Computed values

When monoclinic intermetallic BaCu2Sn2 in No. 12 is calculated with r2SCAN, the width of the hyperbolic range of photon energy is 0.00 eV, the chroma C* is 4, the lightness L* is 76, the redness a* is -3, the yellowness b* is 2 and the least plasma energy over polarisations is 3.49 eV.

When LuMg2Ga2 in I4/mmm (compare: mixture) is calculated with PBEsol, the band gap in PBEsol is 0.00 eV.

We ran r2SCAN on orthorhombic rubidium palladium telluride Rb2PdTe2 in No. 71 and found that its electronic permittivity is 6.52.

We ran PBEsol, at 300 K with vibrations on BaTa2O6 in P-31m and found that its volume at 300 K with vibrations by PBEsol is 15.52 Å³ per atom.